DFT results

With PBE, we obtain for KLuAg8Sb4 [C2/m] a minimum first-shell distance around K of 3.327 Å and a maximum first-shell K–neighbour separation r_max of 3.999 Å.

Calculations on AgCuK4P2 [#12] with PBEsol yield a minimum first-shell distance around K of 3.308 Å and a maximum first-shell K–neighbour separation r_max of 4.055 Å.

With PBEsol, we obtain for K2NbO6Ta [#6] a minimum first-shell distance around K of 2.752 Å and a maximum first-shell K–neighbour separation r_max of 2.908 Å.

With PBE, we obtain for FeKSe2 [#15] (remark: not the ground state) a minimum first-shell distance around K of 3.477 Å and a maximum first-shell K–neighbour separation r_max of 3.582 Å.